First-principles data

Formula & Space group & Functional & Result \\
\hline
As2 S2 Te1 & P2$_{1}$/c & r2SCAN, of the electrons alone, at long wavelengths & birefringence 0.903; optical index n 3.042 \\
Cs2Pb2O3 & Cmcm & r2SCAN+rVV10 & formation energy -1.43 eV atom⁻¹ \\